Calculated properties

1. Si-CH$_3$-terminated amorphous SiO$_2$ (4.1 groups per nm²), MoOCl4 adsorbed, 1.45 nm² slab cell, gas phase at 10 Pa: transition-state theory on r2SCAN+rVV10 (remark: not checked against measurements; one patch of a glass that a learned potential made; the slab may have a lower form) log10 of the fractional coverage of physisorbed or chemisorbed intact molecules in equilibrium with the gas at 250 °C, not counting reactions -8.1